{"formula": "PaRu2Os2B4", "sg": "P42", "xc": "r²SCAN", "DOS asymmetry about the Fermi level (excess of states just below over just above) [%]": -38, "DOS on the side of E_F with fewer states [per eV per atom]": 0.29}
{"formula": "NaRu₂Ge₂", "sg": "I4/mmm", "xc": "r²SCAN", "DOS asymmetry about the Fermi level (excess of states just below over just above) [%]": 18, "DOS on the side of E_F with fewer states [per eV per atom]": 0.45}